Computed values

crystal; space group; case; method; result
Ir2Al3; #71; (110) facet; RPBE; "RPBE ΔE_ads(*C) 2.901 eV; energy of adsorption of CH3 (GGA-RPBE) 0.97 eV; energy of adsorption of C minus that of CH3 using the Hammer–Hansen–Nørskov revised PBE (RPBE) functional 1.93 eV"
La6SbI8; #148; -; r2SCAN+rVV10; ΔE_f -1.51 eV/atom
BaIn2Te4; #66; -; r2SCAN+rVV10; theoretical VBM–CBM gap 1.25 eV
Sr7AgSn8F48; I4/mmm; -; r2SCAN0; V/N 20.3 Å^3/atom